* substrate-free alpha-Al<sub>2</sub>O<sub>3</sub> film (R-3c corundum) with (10-10) orientation and 12 layers of cations, indexed in a 4.8 × 4.8 × 13.0 Å basis, double-sided H<sub>2</sub>O adsorption, 6 per side per 62 Å² cell: r2SCAN on r2SCAN+rVV10 geometries (remark: not checked against measurements) energy relative to the bulk α (corundum, R-3c) phase and free H2O at 0 K -52.6 meV per cation